1. LaTaO4 (space group I-4m2), (100) surface, 4.0 Å film: DFT-PBE electron affinity χ 2.49 eV
2. WNbS$_2$Se$_2$ (space group P$\bar{6}$m2, no. 187), P atom occupying a S lattice site (P$_{\mathrm{S}}$), 12.5% P: GFN1-xTB (tight binding) DOS near E$_F$ (about ±0.4 eV) 0.659 states/eV per atom